DFT results

Calculations on In3Au2CuSn6 in P-3m1 with PBE yield a calculated density of 7.888 g/cc, a ⟨d_NN⟩ of 2.865 angstrom, an a of 4.485 angstrom, a lattice parameter c of 18.30 angstrom and an In-site bond length averaged over the 8 nearest neighbours of 3.179 angstrom.
With r²SCAN, we obtain for Ca3ZnO4 in P-6m2 a calculated density of 3.379 g/cc, a ⟨d_NN⟩ of 2.199 angstrom, an a of 3.918 angstrom, a lattice parameter c of 9.229 angstrom and a Ca-site bond length averaged over the 5 nearest neighbours of 2.300 angstrom.
With PBEsol, we obtain for Ga2AlN3 in P6_3mc a calculated density of 5.203 g/cc, a ⟨d_NN⟩ of 1.920 angstrom, an a of 3.160 angstrom and a lattice parameter c of 15.39 angstrom.
Calculations on ordered Nb0.5Ta0.5Se0.5Te1.5 in P3m1 with rev-vdW-DF2 yield a calculated density of 7.912 g/cc, a ⟨d_NN⟩ of 2.739 angstrom, an a of 3.614 angstrom, a lattice parameter c of 13.65 angstrom and a Nb-site bond length averaged over the 6 nearest neighbours of 2.717 angstrom.
With LDA, we obtain for CaSr3O8 in R-3 a calculated density of 4.177 g/cc, a ⟨d_NN⟩ of 1.783 angstrom, an a of 7.888 angstrom, a lattice parameter c of 9.537 angstrom and a Sr-site bond length averaged over the 6 nearest neighbours of 2.478 angstrom.
Calculations on Pd3Au5 in I4/mmm with PBE yield a calculated density of 16.04 g/cc, a ⟨d_NN⟩ of 2.865 angstrom, an a of 5.817 angstrom, a lattice parameter c of 7.979 angstrom and an Au-site bond length averaged over the 12 nearest neighbours of 2.879 angstrom.
With PBEsol, we obtain for NaCl-type InP a calculated density of 5.952 g/cc, a ⟨d_NN⟩ of 2.730 angstrom, an a of 5.459 angstrom and a P-site bond length averaged over the 6 nearest neighbours of 2.730 angstrom. Experiment gives InP (F-43m) a density of 4.8 g/cm³ (given as specific gravity).
With PBE+D3(BJ), we obtain for RuSe2 in Pnnm a calculated density of 7.905 g/cc, a ⟨d_NN⟩ of 2.448 angstrom, an a of 4.862 angstrom, a lattice parameter b of 5.961 angstrom, a lattice parameter c of 3.754 angstrom and a smallest separation between any ruthenium atom and another atom of 2.448 angstrom. Experimentally, RuSe2 (pyrite, Pa-3) has a density of 8.25 g/cm³.
With PBEsol, we obtain for ordered Ge0.2Si0.8C in R3m a calculated density of 3.821 g/cc, a ⟨d_NN⟩ of 1.893 angstrom, an a of 3.109 angstrom, a lattice parameter c of 38.16 angstrom and a Ge-site bond length averaged over the 4 nearest neighbours of 1.944 angstrom.
Calculations on CaMn4O8 in R-3m with PBEsol yield a calculated density of 4.267 g/cc, a ⟨d_NN⟩ of 1.945 angstrom, an a of 5.608 angstrom, a lattice parameter c of 16.62 angstrom and a Mn-site bond length averaged over the 6 nearest neighbours of 1.916 angstrom.
With PBE, we obtain for ordered Al1.5Ga0.5O3 in R3 a calculated density of 4.515 g/cc, a ⟨d_NN⟩ of 1.887 angstrom, an a of 4.871 angstrom, a lattice parameter c of 13.24 angstrom and an Al-site bond length averaged over the 6 nearest neighbours of 1.937 angstrom.
With PBEsol, we obtain for InGaAlP3 in Imm2 a calculated density of 3.852 g/cc, a ⟨d_NN⟩ of 2.397 angstrom, an a of 3.946 angstrom, a lattice parameter b of 3.954 angstrom, a lattice parameter c of 16.82 angstrom and a P-site bond length averaged over the 4 nearest neighbours of 2.424 angstrom.